r²SCAN run on monoclinic PtSn3Ta2 in P2/c, No. 13 finished: theoretical density = 11.67 g/cc, formation energy with respect to competing phases = 87 meV per atom, crystal binding energy relative to isolated atoms = 5.43 eV atom⁻¹, total density of states (TDOS) at E_F = 0.53 per eV per atom
r2SCAN with spin-orbit coupling, self-consistent run on hexagonal BiFe3 in P6_3/mmc, No. 194 finished: self-consistent r2SCAN magnetocrystalline anisotropy constant K = 1.41 MJ/m³, MAE per magnetic atom (r2SCAN, self-consistent) = 0.186 meV
r²SCAN run on monoclinic AlN6Ta3 in Cm, No. 8 finished: enthalpy of formation = -1.21 eV atom⁻¹
r2SCAN+rVV10 run on BiSbF in P21/c finished: calculated band gap = 0.00 eV
r2SCAN+U run on CuRuO2 in P21/m finished: magnetic moment per atom = 0.00 μB/atom
r²SCAN run on orthorhombic AuBiCd2S4 in Cmmm, No. 65 finished: bulk elastic modulus = 72 GPa
r²SCAN run on monoclinic N4Ti2Zr in C2/m, No. 12 finished: volume per atom = 10.4 A^3/atom
r²SCAN run on HfGe2N4 in C2/m finished: volume per atom = 12.2 A^3/atom